First-principles data

GGA-PBEsol predicts that WTiC (space group Pna2_1, orthorhombic) (cell parameters taken from WMoC) has a density of states within about 0.4 eV of the Fermi level of 0.439 states/eV per atom.
GGA-PBEsol predicts that AgCuAs2S2 (space group Pmn2_1, orthorhombic) has a density of states within about 0.4 eV of the Fermi level of 0.099 states/eV per atom.
GGA-PBE predicts that Zr6CN5 (space group C2/m, monoclinic) (biaxial ε∥ = +1.5%, (010) plane) has a density of states within about 0.4 eV of the Fermi level of 0.307 states/eV per atom, an energy relative to the unstrained cell of 9.384 meV/atom and a mean in-plane stress, positive in tension of 7.958 GPa.
GGA-PBEsol gives Hf2TiNb3N6 (space group P3m1, trigonal) (ε_[11-20] = -1.5%, uniaxial) a density of states within about 0.4 eV of the Fermi level of 0.389 states/eV per atom.
optB88-vdW gives W2MoReSe8 (space group Pm, monoclinic) a density of states within about 0.4 eV of the Fermi level of 0.321 states/eV per atom.
WC predicts that HfMoN2 (space group P3m1, trigonal) has a density of states within about 0.4 eV of the Fermi level of 0.393 states/eV per atom.
GGA-PBE gives Ni6MnSe8 (space group Fm-3m, cubic) a density of states within about 0.4 eV of the Fermi level of 0.756 states/eV per atom and a spin polarisation near the Fermi level of -1.24 %.
r2SCAN meta-GGA gives Ti5Ga4 (space group P6_3/mcm, hexagonal) (ε_[0001] = +1%, uniaxial) a density of states within about 0.4 eV of the Fermi level of 0.996 states/eV per atom, an energy relative to the unstrained cell of 0.748 meV/atom and a uniaxial stress, positive in tension of 1.878 GPa.